Simulation summary

When Al1 C2 Cr2 Ta1 (space group #194) (double counting: fixed, bands: r2scan, kelvin: 600) is calculated with r2SCAN+DMFT at 600 K with a fixed double counting, paramagnetic, the paramagnetic DMFT band gap is 0.0 eV, the largest long-time local moment (z component, paramagnetic DMFT) is 0.58 Bohr magnetons and the largest single-axis instantaneous local moment from dynamical mean-field theory is 2.02 Bohr magnetons.